DFT results

PBEsol predicts that Zn2Si2P2SbAs in P1, #1 has a polycrystalline P-wave velocity of 5.606 km/s, a transverse sound velocity v_t of the polycrystalline aggregate of 3.218 km/s and an elastic-constant Debye temperature T_D of 384.6 K.

r²SCAN predicts that YCuSnSe2S in Cc has a polycrystalline P-wave velocity of 3.476 km/s, a transverse sound velocity v_t of the polycrystalline aggregate of 1.915 km/s and an elastic-constant Debye temperature T_D of 220.4 K.

PBEsol predicts that Pd2Ni4Zn5Cd in I4/mmm, #139 has a polycrystalline P-wave velocity of 4.973 km/s, a transverse sound velocity v_t of the polycrystalline aggregate of 2.426 km/s and an elastic-constant Debye temperature T_D of 347.4 K.

PET-MAD-S 1.6 (machine-learned potential) gives ZrAl7 in Fm-3m, #225 a polycrystalline P-wave velocity of 6.524 km/s, a transverse sound velocity v_t of the polycrystalline aggregate of 3.711 km/s and an elastic-constant Debye temperature T_D of 478.1 K.

PBEsol predicts that Ta5NbTe6 in P-62m, #189 has a polycrystalline P-wave velocity of 4.404 km/s, a transverse sound velocity v_t of the polycrystalline aggregate of 2.355 km/s and an elastic-constant Debye temperature T_D of 284.4 K.

SevenNet-0 (machine-learned potential) predicts that ScTiCo4 in F-43m, #216 has a polycrystalline P-wave velocity of 5.567 km/s, a transverse sound velocity v_t of the polycrystalline aggregate of 2.469 km/s and an elastic-constant Debye temperature T_D of 354.6 K.

PBEsol gives Ta2MoWN4 in Amm2 a polycrystalline P-wave velocity of 6.803 km/s, a transverse sound velocity v_t of the polycrystalline aggregate of 3.840 km/s and an elastic-constant Debye temperature T_D of 584.4 K.

PBEsol predicts that W2CuRuIr2Rh2 in C222, #21 has a polycrystalline P-wave velocity of 5.717 km/s, a transverse sound velocity v_t of the polycrystalline aggregate of 3.158 km/s and an elastic-constant Debye temperature T_D of 436.1 K.

PET-OMat-S (machine-learned potential) gives MgYRhCu in F-43m, #216 a polycrystalline P-wave velocity of 4.286 km/s, a transverse sound velocity v_t of the polycrystalline aggregate of 1.855 km/s and an elastic-constant Debye temperature T_D of 236.9 K.

PBEsol gives Ba2HfZrAu4Ga4 in Imm2, #44 a polycrystalline P-wave velocity of 3.648 km/s, a transverse sound velocity v_t of the polycrystalline aggregate of 1.971 km/s and an elastic-constant Debye temperature T_D of 232.6 K.

HISS gives AgCuZnSiTe2Se2 in P1, #1 a polycrystalline P-wave velocity of 3.959 km/s, a transverse sound velocity v_t of the polycrystalline aggregate of 2.067 km/s and an elastic-constant Debye temperature T_D of 234.4 K.

PBEsol predicts that Fe6Sn3SiGe2 in Immm has a polycrystalline P-wave velocity of 4.855 km/s, a transverse sound velocity v_t of the polycrystalline aggregate of 1.653 km/s and an elastic-constant Debye temperature T_D of 238.0 K.

LDA gives Ca2SiO4 in P21/m, #11 (remark: doubtful) a polycrystalline P-wave velocity of 7.396 km/s, a transverse sound velocity v_t of the polycrystalline aggregate of 3.467 km/s and an elastic-constant Debye temperature T_D of 501.5 K.

PBEsol predicts that Sc2Cu2Zn in Immm, #71 has a polycrystalline P-wave velocity of 4.992 km/s, a transverse sound velocity v_t of the polycrystalline aggregate of 2.401 km/s and an elastic-constant Debye temperature T_D of 316.9 K.

PBEsol predicts that Rb2Sc2F4Br3Cl in I4mm, #107 has a polycrystalline P-wave velocity of 4.546 km/s, a transverse sound velocity v_t of the polycrystalline aggregate of 2.537 km/s and an elastic-constant Debye temperature T_D of 290.6 K.

MACE-MPA-0 (machine-learned potential) predicts that Y3SiC in Pm-3m, #221 has a polycrystalline P-wave velocity of 6.066 km/s, a transverse sound velocity v_t of the polycrystalline aggregate of 3.558 km/s and an elastic-constant Debye temperature T_D of 418.3 K.

PBEsol gives Fe6Sn3Si2Ge in Immm, #71 a polycrystalline P-wave velocity of 5.092 km/s, a transverse sound velocity v_t of the polycrystalline aggregate of 1.844 km/s and an elastic-constant Debye temperature T_D of 266.9 K.

PBEsol predicts that CoNiCd2 in P4/mmm, #123 has a polycrystalline P-wave velocity of 4.349 km/s, a transverse sound velocity v_t of the polycrystalline aggregate of 2.073 km/s and an elastic-constant Debye temperature T_D of 285.1 K.

HSE06 predicts that InAl3Sb2As2 in Amm2, #38 has a polycrystalline P-wave velocity of 4.868 km/s, a transverse sound velocity v_t of the polycrystalline aggregate of 2.764 km/s and an elastic-constant Debye temperature T_D of 303.7 K.

PBEsol gives BAl3P3As in Pmm2, #25 a polycrystalline P-wave velocity of 7.484 km/s, a transverse sound velocity v_t of the polycrystalline aggregate of 4.199 km/s and an elastic-constant Debye temperature T_D of 525.3 K.

PET-OMat-S (machine-learned potential) predicts that Ca2AuP in Fm-3m has a polycrystalline P-wave velocity of 3.970 km/s, a transverse sound velocity v_t of the polycrystalline aggregate of 2.174 km/s and an elastic-constant Debye temperature T_D of 253.3 K.

PET-OMAD-S (machine-learned potential) gives Au3PS4 in P-43m, #215 a polycrystalline P-wave velocity of 3.578 km/s, a transverse sound velocity v_t of the polycrystalline aggregate of 1.267 km/s and an elastic-constant Debye temperature T_D of 156.8 K.

PET-MAD-S 1.6+D3(BJ) (machine-learned potential) gives CsRbAuI in F-43m a polycrystalline P-wave velocity of 2.140 km/s, a transverse sound velocity v_t of the polycrystalline aggregate of 1.173 km/s and an elastic-constant Debye temperature T_D of 113.0 K.

PBEsol predicts that La2Au3Zn in Pmm2, #25 has a polycrystalline P-wave velocity of 3.149 km/s, a transverse sound velocity v_t of the polycrystalline aggregate of 1.443 km/s and an elastic-constant Debye temperature T_D of 170.5 K.